Computed values

one adsorbed tin atom at a step with a triangular microfacet (B type) on the (111) surface of gold by transition-state theory on RPBE with r²SCAN+rVV10's prefactor (remark: the same calculation in r2SCAN+rVV10 missed its lab check on barriers; only a scale, as the barrier is under 3 kT) -> on-terrace surface-diffusion hopping rate per path at 25 °C 1.6e+11 s⁻¹, on-terrace surface-diffusion hopping rate per path at 100 °C 2.6e+11 s⁻¹, on-terrace surface-diffusion hopping rate per path at 250 °C 4.5e+11 s⁻¹, on-terrace surface-diffusion hopping rate per path at 400 °C 6.1e+11 s⁻¹
one adsorbed nickel atom at a step with a triangular microfacet (B type) on the (111) surface of platinum by transition-state theory on PBEsol (remark: the same calculation in r2SCAN+rVV10 missed its lab check on barriers) -> on-terrace surface-diffusion hopping rate per path at 25 °C 1.8e+08 s⁻¹, on-terrace surface-diffusion hopping rate per path at 100 °C 1.3e+09 s⁻¹, on-terrace surface-diffusion hopping rate per path at 250 °C 1.2e+10 s⁻¹, on-terrace surface-diffusion hopping rate per path at 400 °C 4.1e+10 s⁻¹
isolated Pt adatom at the A-type step (square microfacet) of Ru(0001) by transition-state theory on r²SCAN+rVV10 with PBEsol's prefactor (remark: this method missed its lab check on barriers; the slab's magnetism may be an artefact) -> on-terrace surface-diffusion hopping rate per path at 25 °C 6.3e+06 s⁻¹, on-terrace surface-diffusion hopping rate per path at 100 °C 8e+07 s⁻¹, on-terrace surface-diffusion hopping rate per path at 250 °C 1.5e+09 s⁻¹, on-terrace surface-diffusion hopping rate per path at 400 °C 7.3e+09 s⁻¹
one adsorbed hafnium atom at a step with a triangular microfacet (B type) on the (111) surface of copper by transition-state theory on r²SCAN+rVV10 (remark: this method missed its lab check on barriers; the adatom is metastable, as it's lower once it enters or rearranges the surface; only a scale, as the barrier is under 3 kT) -> on-terrace surface-diffusion hopping rate per path at 25 °C 1.8e+11 s⁻¹, on-terrace surface-diffusion hopping rate per path at 100 °C 2.7e+11 s⁻¹, on-terrace surface-diffusion hopping rate per path at 250 °C 4.5e+11 s⁻¹, on-terrace surface-diffusion hopping rate per path at 400 °C 6e+11 s⁻¹
one adsorbed manganese atom at a step with a triangular microfacet (B type) on the (111) surface of rhodium by transition-state theory on PBEsol (remark: the same calculation in r2SCAN+rVV10 missed its lab check on barriers) -> on-terrace surface-diffusion hopping rate per path at 25 °C 9.6e+09 s⁻¹, on-terrace surface-diffusion hopping rate per path at 100 °C 2.8e+10 s⁻¹, on-terrace surface-diffusion hopping rate per path at 250 °C 9.8e+10 s⁻¹
a single Co adatom at a B step (with a triangular microfacet) of Os(0001) by transition-state theory on r²SCAN+rVV10 (remark: this method missed its lab check on barriers) -> on-terrace surface-diffusion hopping rate per path at 25 °C 2.1e+08 s⁻¹, on-terrace surface-diffusion hopping rate per path at 100 °C 1.5e+09 s⁻¹, on-terrace surface-diffusion hopping rate per path at 250 °C 1.3e+10 s⁻¹, on-terrace surface-diffusion hopping rate per path at 400 °C 4.4e+10 s⁻¹
single Co adatom at a close-packed step of V(110) by transition-state theory on PBEsol (remark: the same calculation in r2SCAN+rVV10 missed its lab check on barriers; the adatom is metastable, as it's lower once it enters or rearranges the surface; functionals disagree on its spin) -> on-terrace surface-diffusion hopping rate per path at 25 °C 5.6e+06 s⁻¹, on-terrace surface-diffusion hopping rate per path at 100 °C 7.5e+07 s⁻¹, on-terrace surface-diffusion hopping rate per path at 250 °C 1.4e+09 s⁻¹, on-terrace surface-diffusion hopping rate per path at 400 °C 7.5e+09 s⁻¹
isolated In adatom at the A-type step (square microfacet) of Ir(111) by transition-state theory on RPBE with r²SCAN+rVV10's prefactor (remark: the same calculation in r2SCAN+rVV10 missed its lab check on barriers; only a scale, as the barrier is under 3 kT) -> on-terrace surface-diffusion hopping rate per path at 25 °C 2.1e+11 s⁻¹, on-terrace surface-diffusion hopping rate per path at 100 °C 2.9e+11 s⁻¹, on-terrace surface-diffusion hopping rate per path at 250 °C 4.2e+11 s⁻¹, on-terrace surface-diffusion hopping rate per path at 400 °C 5.1e+11 s⁻¹